First-principles data

compound & space group & case & functional & result \\
\hline
AlFeLa$_2$O$_6$ & #123 & at 20 GPa & DFT (r2SCAN) & density of states within about 0.2 eV of the Fermi level 0.207 states/eV per atom; spin polarisation near the Fermi level -59.42 % \\
Cd$_6$As$_3$Sb & #166 & - & revTPSS & density of states within about 0.2 eV of the Fermi level 0.217 states/eV per atom \\
CuS & - & 2D slab & DFT (LDA) & density of states within about 0.2 eV of the Fermi level 1.047 states/eV per atom \\
Ga$_4$Cu$_3$Ba & #123 & +1.5% biaxial strain in the (001) plane & DFT-PBE & density of states within about 0.2 eV of the Fermi level 0.453 states/eV per atom; energy relative to the unstrained cell 2.431 meV/atom; mean in-plane stress, positive in tension 1.298 GPa \\
Ni$_3$Ta & #59 & -3.6% uniaxial strain along [010], other dimensions held & DFT-PBE & density of states within about 0.2 eV of the Fermi level 0.587 states/eV per atom; energy relative to the unstrained cell 21.51 meV/atom; uniaxial stress, positive in tension -16.16 GPa \\
BaTiO2Te & I4mm & on the lattice of PbTiO2Te & DFT (r2SCAN) & density of states within about 0.2 eV of the Fermi level 0.241 states/eV per atom \\
WMo & Cmme & +1.6% biaxial strain in the (001) plane & DFT (r2SCAN) & density of states within about 0.2 eV of the Fermi level 0.486 states/eV per atom; energy relative to the unstrained cell 11.41 meV/atom; mean in-plane stress, positive in tension 7.283 GPa \\
V$_2$GeO & #65 & at 16 GPa & DFT-PBEsol & density of states within about 0.2 eV of the Fermi level 0.547 states/eV per atom \\
CoRu$_7$ & #229 & on the lattice of Fe7Co & DFT-PBEsol & density of states within about 0.2 eV of the Fermi level 1.403 states/eV per atom; spin polarisation near the Fermi level -1.79 %; largest spin moment on one atom 0.804 μB \\
VTiI$_6$ & #162 & +1% uniaxial strain along [0001] & LDA (VWN) & density of states within about 0.2 eV of the Fermi level 0.739 states/eV per atom; spin polarisation near the Fermi level 65.94 %; largest spin moment on one atom 2.079 μB \\
MoSi3C4 & P3m1 & - & DFT (r2SCAN) & density of states within about 0.2 eV of the Fermi level 0.217 states/eV per atom \\
Cu$_3$CdS$_4$ & #99 & on the lattice of CdSn3S4 & rev-vdW-DF2 & density of states within about 0.2 eV of the Fermi level 0.593 states/eV per atom \\
NbTiSiGe & #47 & +3% uniaxial strain along [001], other dimensions held & DFT-PBEsol & density of states within about 0.2 eV of the Fermi level 0.588 states/eV per atom; energy relative to the unstrained cell 10.69 meV/atom; uniaxial stress, positive in tension 7.238 GPa \\
MoHfS$_5$ & #107 & - & DFT-PBE & density of states within about 0.2 eV of the Fermi level 0.545 states/eV per atom \\
Si2GeC & P-4m2 & +1.6% uniaxial strain along [110] & DFT-PBE & density of states within about 0.2 eV of the Fermi level 0.181 states/eV per atom; mean Fermi velocity 4.686 10⁵ m/s; energy relative to the unstrained cell 1.779 meV/atom; uniaxial stress, positive in tension 2.271 GPa \\
VTi3Si2Ge2 & Pm & +2.4% biaxial strain in the (010) plane, other dimensions held & DFT-PBEsol & density of states within about 0.2 eV of the Fermi level 0.555 states/eV per atom; energy relative to the unstrained cell 16.61 meV/atom; mean in-plane stress, positive in tension 7.290 GPa \\